Simulation summary

an O vacancy with added 2 H near the interface of amorphous SiO2 on amorphous InGaZnO4 (model 2), 6.6 Å into the amorphous InGaZnO4 from interface 1 by HSE06 hybrid DFT (remark: one site in one model; the passivant doesn't stay bonded at the defect; includes a wider rearrangement of the stack; an unsure charge correction; not checked against measurements) => E_bind (>0 if bound) with respect to 2 separate H_i at 5.0 Å inside a-InGaZnO4, EF at the a-InGaZnO4 conduction-band minimum 2.87 eV